First-principles data

La2Pd6P, (0001) film, about 11 Å thick (on the ordered crystal's own axes), with Pt for the outermost Pd
functional: HSEsol
theoretical energy band gap: 0.00 eV